Computed values

formula, space group, system, functional, remark, result
D019 SnTi3, -, "Sn-site Pb, 1 of 6 replaced", r2SCAN-L, doubtful: it includes the strain energy of another functional's geometry, substitutional energy 0.9 eV
CaY2In9, P4/mmm, "Sn substituting for In (site 1 of 4), 1 in 18", PBEsol, -, density of electronic states g(E) within roughly 0.4 eV on either side of the Fermi level 0.457 states/eV per atom